Computed values

| Compound | Space group | System | Method | Remark | Result |
|---|---|---|---|---|---|
| Sr6YRh(BO3)6 | R-3 | neutral Sr vacancy, Sr-rich | r2SCAN | - | E$_{f}$ 8.63 eV |
| Ge0.933Cd0.067Te | R3m | random alloy | r2SCAN+rVV10 | The semilocal gap was 0.08 eV narrower at other k-points than at the end members' valleys, so the gap is too wide by about that | mean atomic volume 27.2 A^3/atom |
| CaGeN2 | I-42d | N vacancy | DD-RSH-CAM | further charges may be stable; The perfect crystal gains by a distortion that a defect or a carrier set off in another calculation, so it is probably unstable at 0 K, and these numbers are for the undistorted form | charge-state transition level (+/3+) referenced to the VBM 0.99 eV; charge-state transition level (+/3+) under the CBM 3.51 eV; charge-state transition level (0/+) referenced to the VBM 2.85 eV; charge-state transition level (0/+) under the CBM 1.66 eV; charge-state transition level (-/0) referenced to the VBM 2.93 eV; charge-state transition level (-/0) under the CBM 1.58 eV |
| YScO$_{2}$Se | P2$_{1}$/m | V$_{Se}$, in the growth limit that most favours this defect | r2SCAN with HSE06 band edges | further charges may be stable | midgap formation energy 1.61 eV |
| CdZnSe2 | P-4m2 | Li on Zn's site, in the growth that favours it most | r2SCAN+rVV10 with HSE06 band edges | - | formation energy in the +1 charge state with the Fermi level at the valence band maximum 1.53 eV; formation energy in the 0 charge state with the Fermi level at the valence band maximum 0.97 eV; formation energy in the -1 charge state with the Fermi level at the valence band maximum 1.06 eV |
| CaFe2O4-type strontium indate | - | V$_{O}$, Wyckoff site 4c, atomic coordinates 0.48, 0.25, 0.28 | r2SCAN with HSE06 band edges | further charges may be stable | no-phonon line energy for hole trapping by the defect in charge state +1 2.54 eV; lattice relaxation energy for hole capture by the +1 charge state 0.82 eV; average phonon energy ⟨ħω⟩ for hole trapping at a defect of charge +1 42 meV; lower limit on the Huang–Rhys factor for hole capture by a center of charge +1 19.7; classical energy barrier for hole capture by multiphonon emission at charge +1 0.89 eV; emission peak energy for radiative hole capture in charge state +1 1.71 eV |
| KBi$_{2}$CuS$_{4}$ | Cmc2$_{1}$ | Tb$_{Bi}$, Wyckoff position 4a at (0, 0.35, 0.21), chemical potentials most favourable to the defect | r2SCAN with HSE06 band edges | - | formation energy in the +2 charge state with the Fermi level at the valence band maximum 0.90 eV; formation energy in the +1 charge state with the Fermi level at the valence band maximum 0.12 eV; formation energy in the 0 charge state with the Fermi level at the valence band maximum 0.22 eV |
| Ca$_{5}$Pt$_{4}$Au | P4/mmm | (001) surface, terminated by Ca over Pt, Ca, Pt, Ca, Pt, Ca and Pt | r2SCAN | - | electron work function 2.96 eV |
| Mg$_{6}$SnO$_{8}$ | Fm$\bar{3}$m | Al$_{Sn}$ | r2SCAN with HSE06 band edges | further charges may be stable; The perfect crystal gains by a distortion that a defect or a carrier set off in another calculation, so it is probably unstable at 0 K, and these numbers are for the undistorted form | unpaired electron number in the q = 0 state 1; unpaired electron number in the q = -1 state 0.00 |
| NaRhZrO$_{4}$ | Imma | V$_{Zr}$, in the growth limit that most favours this defect | r2SCAN with HSE06 band edges | - | midgap formation energy 1.14 eV |
| FeGa3 | P42/mnm | interstitial H | r2SCAN with HSE06 band edges | further charges may be stable | charge-state transition level (-/+) referenced to the VBM 0.82 eV; charge-state transition level (-/+) under the CBM 0.16 eV |
| Y3Ag3Ga8 | Immm | (011) surface, ending in half a plane of Ga over Ga and YAg | r2SCAN | - | electron work function 4.11 eV |
| BeAl2SiN4 | I-42m | P on Si's site | r2SCAN with HSE06 band edges | - | charge-state transition level (0/+) referenced to the VBM 4.62 eV; charge-state transition level (0/+) under the CBM 0.07 eV |
| ThAu | Cmcm | (110) surface, terminated by Th over Au | r2SCAN | - | surface formation energy 1.35 J m-2 |
| LaCuW$_{2}$O$_{8}$ | P$\bar{1}$ | (10$\bar{1}$) surface, terminated by O over O, from the bulk band edges | r2SCAN | - | E$_{vac}$ − E$_{CBM}$ 4.01 eV |
| CaTi$_{2}$O$_{5}$ | Pbam | (111) surface, terminated by Ca over 2 O | r2SCAN | - | calculated surface band gap 2.75 eV |
| 2H-WSe2 | P63/mmc | In on W's site | r2SCAN+rVV10 with HSE06 band edges | further charges may be stable | 0–0 transition energy for electron capture starting from charge state 0 0.88 eV; Franck–Condon shift for electron capture at charge 0 0.08 eV; peak emission energy E$_{em}$ for electron capture at charge 0 (if radiative) 0.81 eV; PL FWHM (300 K, electron capture, initial charge 0) 0.15 eV |
| Cu$_{3}$P$_{4}$S$_{3}$Br$_{3}$ | Pnma | V$_{P}$, 4c position, (x, y, z) = (0.35, 0.25, 0.56), μ$_{i}$ fixed by equilibrium with the crystal's decomposition products | r2SCAN with HSE06 band edges | further charges may be stable | midgap formation energy 1.09 eV |
| lithium hexatitanate | C2/m | (20$\bar{1}$) surface, terminated by Li (out of LiO) over O, O (out of LiO) and Ti, from the bulk band edges | HSE06 | - | E$_{vac}$ − E$_{VBM}$ 6.98 eV |
| CaBiS$_{2}$F | P4/nmm | (100) surface, terminated by CaBiS$_{2}$F over CaBiS$_{2}$F | r2SCAN+rVV10 | - | surface LUMO depth below the bulk conduction band minimum 0.35 eV; mean tensile surface stress (τ$_{11}$ + τ$_{22}$)/2 0.4 N/m |
| TiSeS | P63mc | - | r2SCAN+rVV10 | - | E$_{f}$ -1.41 eV per atom |
| carbon | - | migration of the iron interstitial, diamond-cubic, +1 charge state, unpaired electrons: 1 | RPA+ on HSE06's orbitals | - | E$_{m}$ (3D) 1.24 eV |
| double perovskite Sr$_{2}$CaTeO$_{6}$ | - | (10$\bar{1}$) surface, terminated by O over O and O | r2SCAN | - | surface formation energy 1.44 J m-2 |
| potassium hexafluoroarsenate | R$\bar{3}$m | V$_{F}$ | DD-RSH-CAM | - | charge-state transition level (0/+) referenced to the VBM 8.10 eV; charge-state transition level (0/+) under the CBM 5.12 eV; charge-state transition level (-/0) referenced to the VBM 9.36 eV; charge-state transition level (-/0) under the CBM 3.86 eV |
| marcasite-type ruthenium diphosphide | - | (101) surface, terminated by P over Ru, from the bulk band edges | r2SCAN | - | E$_{vac}$ − E$_{VBM}$ 5.15 eV |
| Li$_{2}$Ta$_{4}$O$_{11}$ | R$\bar{3}$c | (10$\bar{1}$4) surface, terminated by O (out of TaO$_{2}$) over Li, TaO (out of TaO$_{2}$) and O | r2SCAN | - | energy of occupied surface states above the valence band maximum 0.34 eV; mean tensile surface stress (τ$_{11}$ + τ$_{22}$)/2 0.0 N/m |
| Sr$_{6}$CaSn(BO$_{3}$)$_{6}$ | R$\bar{3}$ | (31$\bar{4}$2) surface, terminated by Sr (out of Sr$_{3}$B$_{3}$O$_{5}$) over O, half a plane of O, half a plane of O, Sr$_{2}$B$_{3}$O$_{5}$ (out of Sr$_{3}$B$_{3}$O$_{5}$) and O | r2SCAN | - | energy of occupied surface states above the valence band maximum 0.65 eV; surface LUMO depth below the bulk conduction band minimum 0.76 eV; mean tensile surface stress (τ$_{11}$ + τ$_{22}$)/2 0.3 N/m |
| Cu$_{2}$ZnSnSe$_{2}$S$_{2}$ | Fmm2 | (010) surface, terminated by Se over 2 Cu, from the bulk band edges | HSE06 | - | E$_{vac}$ − E$_{VBM}$ 6.03 eV |
| ZrRuAs | P-62m | neutral Zr vacancy, Zr-rich | r2SCAN | - | E$_{f}$ 2.20 eV |
| CaCu5-type LaCu$_{5}$ | P6/mmm | (10$\bar{1}$1) surface, terminated by Cu over Cu and LaCu$_{2}$ | r2SCAN | - | electron work function 4.09 eV |
| ferroelectric orthorhombic zirconium dioxide | - | B$_{O}$, on the 4a site, fractional coordinates 0.23, 0.96, 0.75 | r2SCAN with HSE06 band edges | further charges may be stable | no-phonon line energy for hole trapping by the defect in charge state +1 3.69 eV; lattice relaxation energy for hole capture by the +1 charge state 0.81 eV; average phonon energy ⟨ħω⟩ for hole trapping at a defect of charge +1 70 meV; lower limit on the Huang–Rhys factor for hole capture by a center of charge +1 11.6; classical energy barrier for hole capture by multiphonon emission at charge +1 2.53 eV; emission peak energy for radiative hole capture in charge state +1 2.87 eV |
| copper(I) oxide | Pn$\bar{3}$m | (Zn$_{Cu}$–Zn$_{Cu}$) defect complex | HSE06 | shallow levels aren't counted | most positive stable charge state 2 e |